Computed values

| crystal | symmetry | theory | remark | result |
|---|---|---|---|---|
| MoCo5RhGa | Pmmm | r²SCAN | doubtful | average nearest-neighbor distance around Co (CN = 12) 2.556 Å |
| Ta2AlCo5 | C222 | r²SCAN | - | average nearest-neighbor distance around Co (CN = 12) 2.619 Å |
| W3Pt6CoCu2 | Cmmm | r²SCAN | - | average nearest-neighbor distance around Co (CN = 12) 2.712 Å |
| CoNi3Cu2In2 | Fmmm | r²SCAN | - | average nearest-neighbor distance around Co (CN = 12) 2.648 Å |
| MoCoRh5Ga | Pmmm | r²SCAN | - | average nearest-neighbor distance around Co (CN = 12) 2.652 Å |
| FeCo2Ni5 | P2/m | r²SCAN | - | average nearest-neighbor distance around Co (CN = 12) 2.475 Å; average nearest-neighbor distance around Fe (CN = 12) 2.484 Å |
| Ta3Co2Rh3 | Cmmm | r²SCAN | - | average nearest-neighbor distance around Co (CN = 12) 2.736 Å |